{"formula": "Ti2RuSi2", "sg": "P4/mbm", "case": "(100) surface, 12.3 Å film", "xc": "DFT (PBEsol)", "density of states within about 0.2 eV of the Fermi energy [states/eV per atom]": 0.706}
{"formula": "MgIr2Zn6", "case": "(11-20)-oriented slab, film thickness ca. 7 Å, Miller–Bravais indices {10-10} in the underlying hexagonal lattice", "xc": "HSE06 hybrid DFT", "remark": "doubtful", "density of states within about 0.2 eV of the Fermi energy [states/eV per atom]": 0.257}
{"formula": "PtPd3", "sg": "P-6m2", "case": "(11-20)-oriented surface, film thickness 6.8 Å", "xc": "r²SCAN+D3(BJ)+SOC", "density of states within about 0.2 eV of the Fermi energy [states/eV per atom]": 1.689}
{"formula": "La6NO5", "sg": "C2/m", "case": "(010)-oriented surface, film thickness 16.3 Å", "xc": "HSEsol", "density of states within about 0.2 eV of the Fermi energy [states/eV per atom]": 0.462}
{"formula": "MgTiIrPt", "sg": "I-4m2", "xc": "r2SCAN meta-GGA", "density of states within about 0.2 eV of the Fermi energy [states/eV per atom]": 0.273, "average v_F [10⁵ m/s]": 6.678}
{"formula": "Zr3VIn2C2", "sg": "P3m1", "case": "(11-20)-oriented surface, film thickness 8.1 Å", "xc": "DFT-LDA", "density of states within about 0.2 eV of the Fermi energy [states/eV per atom]": 0.717}
{"formula": "Ti2CoCu", "sg": "Fm-3m", "case": "(110)-oriented surface, film thickness 6.3 Å", "xc": "HSE06 hybrid DFT", "density of states within about 0.2 eV of the Fermi energy [states/eV per atom]": 0.598}
{"formula": "VCoSi", "sg": "Pnma", "case": "(001)-oriented surface, film thickness 10.1 Å", "xc": "BLYP", "density of states within about 0.2 eV of the Fermi energy [states/eV per atom]": 1.072}
{"formula": "SrMgZn2Ge2", "sg": "P-3m1", "case": "(11-20)-oriented surface, film thickness 6.4 Å", "xc": "r2SCAN meta-GGA", "density of states within about 0.2 eV of the Fermi energy [states/eV per atom]": 0.523}
{"formula": "Hf2ZnSi", "case": "(010)-oriented slab, thickness t ≈ 9 Å (ordered-cell indices), Hg substitution at the outermost Zn sites", "xc": "DFT (PBEsol)", "density of states within about 0.2 eV of the Fermi energy [states/eV per atom]": 0.892}
{"formula": "Ti3Co2Ga3", "sg": "P-62m", "case": "(10-10)-oriented surface, film thickness 17.1 Å", "xc": "r²SCAN+rVV10", "density of states within about 0.2 eV of the Fermi energy [states/eV per atom]": 0.636}
{"formula": "Ag2CuAl4", "sg": "Imm2", "case": "(010)-oriented surface, film thickness 7.7 Å", "xc": "r2SCAN meta-GGA", "remark": "doubtful: the cells may differ in a second way, such as a distortion that only some of them made, so their differences needn't come from the stated change", "density of states within about 0.2 eV of the Fermi energy [states/eV per atom]": 0.320}
{"formula": "TaNiSi", "sg": "R-3m", "case": "(11-20)-oriented surface, film thickness 7.7 Å", "xc": "HSE06 hybrid DFT", "density of states within about 0.2 eV of the Fermi energy [states/eV per atom]": 0.470}
{"formula": "BaLa2Pt", "sg": "R-3m", "xc": "optB88-vdW", "density of states within about 0.2 eV of the Fermi energy [states/eV per atom]": 1.419, "average v_F [10⁵ m/s]": 1.873}
{"formula": "Mg5Au3", "sg": "I4/mcm", "case": "(100)-oriented surface, film thickness 10.6 Å", "xc": "HSE06 hybrid DFT", "density of states within about 0.2 eV of the Fermi energy [states/eV per atom]": 0.336}
{"formula": "LaGeI", "sg": "P-3m1", "case": "2D form, 2-layer-thick film", "xc": "SCAN+rVV10", "remark": "doubtful", "density of states within about 0.2 eV of the Fermi energy [states/eV per atom]": 0.295}
{"formula": "IrRhZnAl", "sg": "F-43m", "case": "(110)-oriented surface, film thickness 10.5 Å", "xc": "vdW-DF3-opt2", "density of states within about 0.2 eV of the Fermi energy [states/eV per atom]": 0.415}
{"formula": "MgRh2Si", "sg": "Cmcm", "case": "(001)-oriented surface, film thickness 7.0 Å", "xc": "HISS", "density of states within about 0.2 eV of the Fermi energy [states/eV per atom]": 0.319}
{"formula": "Rh2NiAl", "sg": "Fm-3m", "case": "(110)-oriented surface, film thickness 10.4 Å", "xc": "DFT-LDA", "density of states within about 0.2 eV of the Fermi energy [states/eV per atom]": 1.331, "spin polarization around the Fermi energy [%]": -24.89, "highest spin moment of any atom [μ_B]": 0.728}
{"formula": "Mg2ScZn", "sg": "I4/mmm", "case": "(100) surface, 9.0 Å film", "xc": "r²SCAN+D3(BJ)", "density of states within about 0.2 eV of the Fermi energy [states/eV per atom]": 0.595}
{"formula": "SrZn2", "sg": "P63/mmc", "case": "(11-20)-oriented surface, film thickness 8.7 Å", "xc": "DFT (PBEsol)", "density of states within about 0.2 eV of the Fermi energy [states/eV per atom]": 0.628}
{"formula": "CaRuAsF", "sg": "P4/nmm", "case": "(100)-oriented surface, film thickness 6.0 Å", "xc": "vdW-DF", "density of states within about 0.2 eV of the Fermi energy [states/eV per atom]": 0.540}
{"formula": "RhPdAgIn", "sg": "F-43m", "case": "(110)-oriented surface, film thickness 4.5 Å", "xc": "DFT (PBEsol)", "density of states within about 0.2 eV of the Fermi energy [states/eV per atom]": 0.651}
{"formula": "CaSc4Ni5", "sg": "P4/mmm", "case": "(101)-oriented surface, film thickness 12.4 Å", "xc": "r²SCAN+rVV10", "density of states within about 0.2 eV of the Fermi energy [states/eV per atom]": 0.708}
{"formula": "Ba2Cu3BiO6", "sg": "P4/mmm", "case": "(101)-oriented surface, film thickness 11.0 Å", "xc": "HSE06 hybrid DFT", "density of states within about 0.2 eV of the Fermi energy [states/eV per atom]": 0.190}
{"formula": "VMoRu", "sg": "P4/nmm", "case": "(100)-oriented surface, film thickness 6.0 Å", "xc": "BEEF-vdW", "density of states within about 0.2 eV of the Fermi energy [states/eV per atom]": 1.004}
{"formula": "FeCoPt", "sg": "I4mm", "case": "(110)-oriented surface, film thickness 5.7 Å", "xc": "HSE06 hybrid DFT", "remark": "doubtful: the cells may be in different spin or electronic states, so their differences needn't come from the stated change", "density of states within about 0.2 eV of the Fermi energy [states/eV per atom]": 0.270, "spin polarization around the Fermi energy [%]": -17.52, "highest spin moment of any atom [μ_B]": 3.522}
{"formula": "Mg3Y3IrPt2", "sg": "P-62m", "case": "(10-10)-oriented surface, film thickness 12.6 Å", "xc": "r2SCAN meta-GGA", "density of states within about 0.2 eV of the Fermi energy [states/eV per atom]": 0.622}
{"formula": "Co2AgAl", "sg": "P-6m2", "case": "(11-20)-oriented surface, film thickness 5.3 Å", "xc": "DFT (PBEsol)", "density of states within about 0.2 eV of the Fermi energy [states/eV per atom]": 1.105, "spin polarization around the Fermi energy [%]": -60.06, "highest spin moment of any atom [μ_B]": 1.479}
{"formula": "PtAl4Ge", "sg": "P4/mmm", "case": "(101)-oriented surface, film thickness 13.8 Å", "xc": "HISS+SOC", "density of states within about 0.2 eV of the Fermi energy [states/eV per atom]": 0.121}
{"formula": "YIr2B2", "sg": "Fddd", "case": "(010)-oriented surface, film thickness 6.9 Å", "xc": "DFT (PBEsol)", "density of states within about 0.2 eV of the Fermi energy [states/eV per atom]": 0.506}
{"formula": "rutile MoO2", "sg": "P42/mnm", "case": "(110) surface, 3.5 Å film", "xc": "HSE06 hybrid DFT", "density of states within about 0.2 eV of the Fermi energy [states/eV per atom]": 0.392}